Computed values

Q: What does r2SCAN+D3(BJ) give for Po3Se4S2 (space group P1)?
A: The average S nearest-neighbor distance is 2.257 Å.

Task: estimate the PBEsol result for chalcopyrite CuBSe2 (remark: without LO-TO splitting).
Answer: ω_max(Γ) 583 cm⁻¹

Task: estimate the r2SCAN result for hexagonal MnNiGa (space group P63/mmc, no. 194).
Answer: DOS within ~0.2 eV of E_F 0.393 states/eV per atom, spin polarization around the Fermi energy -3.07 % and highest spin moment of any atom 3.832 μB

Task: estimate the PBEsol result for ScNbP2 (space group R-3m) (on the lattice of ScZrP2) (remark: without LO-TO splitting).
Answer: ω_max(Γ) 338 cm⁻¹

Task: estimate the MS-PBEl result for tetragonal ZnLaSn (space group I4/mmm, no. 139) (in the MgLaSn lattice).
Answer: calculated bandgap 0.00 eV

Task: estimate the SevenNet-0 (machine-learned potential) result for cubic Co3PtN (space group Pm-3m, no. 221) (+1% (001) biaxial strain) (remark: without LO-TO splitting).
Answer: ω_max(Γ) 388 cm⁻¹

Q: What does PBEsol give for tetragonal Ir4NiPd3Si4 (space group I-42m, no. 121)?
A: The V/N is 13.6 Å^3/atom.

Q: What does r2SCAN give for monoclinic RbKSb2S4 (space group C2, no. 5)?
A: The m_e* is 0.54 m0.

Q: What does PBEsol give for orthorhombic TiSi3C4 (space group Amm2, no. 38) (+1% (001) biaxial strain) (remark: without LO-TO splitting)?
A: The ω_max(Γ) is 794 cm⁻¹.

Task: estimate the PBEsol result for trigonal Ti3HfAl2C2 (space group P3m1, no. 156) (remark: without LO-TO splitting).
Answer: ω_max(Γ) 650 cm⁻¹

Task: estimate the HSE06 result for tetragonal TiRuSi (space group I4mm, no. 107) (remark: doubtful: it includes the strain energy of another functional's geometry).
Answer: ΔE_f -0.73 eV atom⁻¹

Q: What does r2SCAN give for tetragonal TiPd2Cu (space group I4/mmm, no. 139) (in the HfPd2Cu lattice)?
A: The average nearest-neighbor distance is 2.775 Å and the ⟨d⟩ from the Ti site to its 12 NNs is 2.784 Å.